DFT results

When Al<sub>3</sub>In<sub>2</sub>AsSb<sub>4</sub> (R3m, #160) is calculated with HSE06, the calculated minimum vertical band gap is 0.416 eV and the hole eff. mass (directional harmonic avg.) is 0.142 m_0.

We ran LDA on NbHfSi<sub>2</sub>CGe<sub>3</sub> (Cm, #8) and found that its N(E) within ~0.2 eV of E<sub>F</sub> is 0.372 states/eV per atom.

When Ti2ZnN (P63/mmc) (-1.2% uniaxial strain along [1-100]) is calculated with r²SCAN (remark: without LO-TO splitting), the maximum zone-center phonon frequency (no LO-TO splitting) is 629 cm^-1.

When Ga2Al3As5 (R3m) is calculated with TPSS, the calculated minimum vertical band gap is 1.257 eV.

We ran PBEsol on AlGaS<sub>3</sub> (R3c, #161) and found that its electron band mass is 0.18 m_0.

We ran r²SCAN on ordered In<sub>1.5</sub>Al<sub>0.5</sub>Se<sub>3</sub> (R3, #146) (+1.5% isotropic strain within the (0001) plane) and found that its strain energy is 4.633 meV atom⁻¹ and its average in-plane stress (tensile positive) is 1.974 GPa.

When Ir<sub>3</sub>RuSc<sub>4</sub> (I4/mmm, #139) is calculated with PET-OMat-S (machine-learned potential), the elastic stiffness coefficient c<sub>44</sub> is 70.22 GPa, the Poisson's ratio ν<sub>H</sub> in the Hill approximation is 0.295, the polycrystalline longitudinal elastic wave velocity v<sub>l</sub> is 4.973 km/s, the isotropic aggregate V<sub>S</sub> is 2.680 km/s and the Θ<sub>D</sub> (elastic) is 348.3 K.

We ran rMS-RPBEl on Zn<sub>4</sub>HfCd (P6/mmm, #191) (remark: doubtful: it includes the strain energy of another functional's geometry) and found that its ΔH<sub>f</sub> is -0.2 eV per atom.